Computed values

Zr2NiP2 in P63/mmc by r2SCAN -> magnetization M 0.0 μB/atom
CaBeGe in P4/nmm, compare: mixture by RPBE against the same mixture -> RPBE formation energy with respect to the mixture of competing phases 77 meV/atom
cubic LiCl in Pm3̄n, no. 223 by time-dependent r2SCAN -> main EELS peak energy (TDDFT) 18.2 eV
tetragonal NaZn₂AlO₄ in I4̄2m, no. 121, wavelength: 1064 by crystal optics for second-harmonic generation (r2SCAN's bands, shifted to HSE06's gap) -> refractive-index anisotropy at 1064 nm 0.022, min. phase-matched λ2ω 629 nm